Simulation summary

Within PBE, orthorhombic TiZrGe₂Si₂ [F222] is found to have a mean density of states in a window of roughly ±0.2 eV centred on E_F of 0.367 states/eV per atom. Within LDA, PtGeSeTe [P4/mmm] is found to have a mean density of states in a window of roughly ±0.2 eV centred on E_F of 0.379 states/eV per atom and an avg. Fermi velocity v_F of 9.927 10⁵ m/s.